{"compound": "amorphous InGaZnO₄", "system": "O atom (bonded to 2 In, 1 Ga and 1 Zn; 3.44 Å from the defect) at interstitial H (charge +1; as a hydroxyl; nearest metals Zn at 2.4 Å, Ga at 2.5 Å, In at 2.8 Å, In at 2.9 Å and Zn at 2.9 Å)", "method": "LAK on r2SCAN geometries", "remark": "such values missed their lab check; a learned potential made the glass; includes a lasting rearrangement of the glass", "¹⁷O quadrupolar coupling constant C_Q [MHz]": 1.58}